Calculated properties

r2SCAN with HSE06 band edges predicts that a N self-interstitial (N(i)) in Ca2ZnN2 in I4/mmm, #139 has an emission width at 300 K (hole capture at charge -1) of 0.47 eV.